Task: estimate the HSE06 result for substitutional Cr on the Al site in AlSb (F$\bar{4}$3m, cubic).
Answer: nearest-neighbor Cr-Sb distance (charge state -2) 2.66 Å and distance of the Cr atom from the lattice site, charge -2 0.06 Å